Simulation summary

wurtzite boron phosphide, -1% (0001) biaxial strain
functional: GFN1-xTB (tight binding)
energy relative to the unstrained structure: 3.284 meV per atom
average in-plane stress (tensile positive): -4.478 GPa

RbVCl3 [P6_3/mmc], +2.25% (0001) biaxial strain
functional: MACE-MPA-0 (machine-learned potential)
energy relative to the unstrained structure: 2.347 meV per atom
average in-plane stress (tensile positive): 0.502 GPa

thallium bromide, freestanding sheet, +3.2% in-plane biaxial strain
functional: GGA-PBE
energy relative to the unstrained structure: 8.139 meV per atom
avg. in-plane σ2D (tension > 0): 0.678 N/m

GeGaSbTe4, freestanding sheet, +3.6% in-plane biaxial strain
functional: PET-OMAD-S (machine-learned potential)
energy relative to the unstrained structure: 14.45 meV per atom
avg. in-plane σ2D (tension > 0): 2.962 N/m